Calculated properties

Within hybrid DFT (HSE06), monoclinic AlC₃Ge₃N [Pm, monoclinic] is found to have a theoretical energy gap of 2.81 eV.